First-principles data

| compound | symmetry | case | method | remark | top zone-centre optical mode [cm^-1] | lab value |
|---|---|---|---|---|---|---|
| Ru₂SrGeAs | No. 107 | +3% biaxial strain in the (001) plane | DFT (r2SCAN) | without LO-TO splitting | 255 | - |
| 4H-germanium | No. 194 | -0.8% uniaxial strain along [11-20] | hybrid DFT (HSE06) | without LO-TO splitting | 305 | unstrained Ge (diamond, Fd-3m): highest zone-centre phonon 300.7 cm⁻¹ (single crystal, 298 K, Raman scattering) |
| InSrClBr₂ | No. 11 | - | DFT (r2SCAN) | without LO-TO splitting | 185 | - |
| LaH₂I | No. 166 | +4.5% shear strain between [11-20] and [1-100] | HSE06+D3(BJ) | without LO-TO splitting | 1133 | - |
| PtSeBr₂ | No. 11 | on the lattice of PtTeBr2 | rVV10 | without LO-TO splitting | 227 | - |
| Pb₄GeSn₃ | No. 35 | +1.2% uniaxial strain along [001] | DFT (r2SCAN) | without LO-TO splitting | 188 | - |
| RhCuAg4 | Pmmm | - | DFT (PBEsol) | without LO-TO splitting | 206 | - |
| Li₂AuZr | No. 25 | - | PET-MAD-S 1.6 (machine-learned potential) | doubtful: it relaxed to a cell whose proportions differ from the given one's by over 8%; without LO-TO splitting | 380 | - |
| Zn₄SeSPo₂ | No. 82 | +2% uniaxial strain along [110] | DFT (r2SCAN) | without LO-TO splitting | 275 | - |
| Na3Ag2AuF6 | C2/m | +0.8% biaxial strain in the (001) plane | DFT (PBEsol) | without LO-TO splitting | 518 | - |
| Be3Hg2ZnS6 | P3m1 | - | DFT (PBEsol) | without LO-TO splitting | 635 | - |
| AlV₃ | No. 123 | -2.4% biaxial strain in the (100) plane | WC | without LO-TO splitting | 351 | - |